Computed values

Calculations on the initial uptake of MoCl5 after the inhibitor butylphosphonic acid (100 Pa; a full layer wherever it stays) on clean C54-TiSi2(001) relative to a-SiO2 with a surface coverage of 4.1 OH nm⁻² (precursor at 10 Pa) with transition-state theory on optB88-vdW//r2SCAN+rVV10 (no better than guessing on published processes) (remark: r2SCAN+rVV10 missed its lab check on sticking probabilities; first steps on ideal surfaces, not a film's selectivity; one patch of a glass that a learned potential made; the slab has a lower form; this approach missed its lab check on selectivity; uptake on SiO2 is rough) yield a log₁₀ of the uptake selectivity ratio, TiSi2(001) over SiO2, at 250 °C of 2.4.